Simulation summary

* junction between β-Ga2O3 and β-Al1.25In0.25Ga0.5O3 grown on β-Ga2O3(010): a dielectric-dependent hybrid + spin-orbit coupling (remark: this method failed a lab check: barrier for holes) valence band offset ΔEv (positive if lower in the second layer) 0.127 eV
* film of Fd-3m C(110) on F-43m ScPdSb(110): r2SCAN+rVV10 with HSE06 band edges valence band offset ΔEv (positive if lower in the substrate) -1.22 eV, conduction band offset ΔEc (positive if lower in the substrate) 3.69 eV